{"formula": "tetragonal magnesium osmium nitride Mg2OsN4", "sg": "I-42d", "xc": "r2SCAN", "mass density [g/cc]": 5.10, "decomposition energy ΔE_d (compound minus competing phases) [meV atom⁻¹]": 162, "crystal binding energy relative to isolated atoms [eV atom⁻¹]": 4.67}
{"formula": "tetragonal K4WMoTc2O12", "sg": "I4_1/amd", "xc": "r²SCAN+rVV10", "mass density [g/cc]": 5.73, "decomposition energy ΔE_d (compound minus competing phases) [meV atom⁻¹]": 0, "crystal binding energy relative to isolated atoms [eV atom⁻¹]": 5.44}
{"formula": "tetragonal intermetallic Pd2BeZn", "sg": "P4/mmm", "xc": "r2SCAN", "mass density [g/cc]": 9.49, "crystal binding energy relative to isolated atoms [eV atom⁻¹]": 3.94, "density of states at the Fermi energy [per eV per atom]": 0.198}
{"formula": "CsMo3O8", "sg": "P-3m1", "xc": "r²SCAN+U", "mass density [g/cc]": 3.83, "decomposition energy ΔE_d (compound minus competing phases) [meV atom⁻¹]": -1}
{"formula": "BaRh4P4", "sg": "C2/m", "case": "no spin", "xc": "r²SCAN+rVV10", "mass density [g/cc]": 6.30, "crystal binding energy relative to isolated atoms [eV atom⁻¹]": 5.25, "density of states at the Fermi energy [per eV per atom]": 0.436}
{"formula": "tetragonal chromium rhenium oxide CrReO5", "sg": "P4/n", "xc": "r²SCAN+U", "mass density [g/cc]": 6.05, "decomposition energy ΔE_d (compound minus competing phases) [meV atom⁻¹]": 167}
{"formula": "Ra2GaPaO6", "sg": "Fm-3m", "xc": "r2SCAN", "mass density [g/cc]": 9.30, "crystal binding energy relative to isolated atoms [eV atom⁻¹]": 6.03}
{"formula": "monoclinic cobalt technetium oxide CoTcO4", "sg": "C2/m", "xc": "r²SCAN+U", "mass density [g/cc]": 5.85, "decomposition energy ΔE_d (compound minus competing phases) [meV atom⁻¹]": 41}
{"formula": "BaSr2MgSi2O8", "sg": "P-3m1", "xc": "r2SCAN", "mass density [g/cc]": 4.71, "decomposition energy ΔE_d (compound minus competing phases) [meV atom⁻¹]": -16, "crystal binding energy relative to isolated atoms [eV atom⁻¹]": 6.08}
{"formula": "BaZnSi", "sg": "P4/nmm", "xc": "r2SCAN", "mass density [g/cc]": 4.98, "decomposition energy ΔE_d (compound minus competing phases) [meV atom⁻¹]": 57, "crystal binding energy relative to isolated atoms [eV atom⁻¹]": 3.13, "density of states at the Fermi energy [per eV per atom]": 0.11}
{"formula": "AcAlO3", "sg": "Pm-3m", "xc": "r2SCAN", "mass density [g/cc]": 8.70, "decomposition energy ΔE_d (compound minus competing phases) [meV atom⁻¹]": -112, "crystal binding energy relative to isolated atoms [eV atom⁻¹]": 6.72}
{"formula": "triclinic Li3Fe3Sb2O12", "sg": "P1", "xc": "r2SCAN", "mass density [g/cc]": 5.00, "decomposition energy ΔE_d (compound minus competing phases) [meV atom⁻¹]": 62, "crystal binding energy relative to isolated atoms [eV atom⁻¹]": 4.57}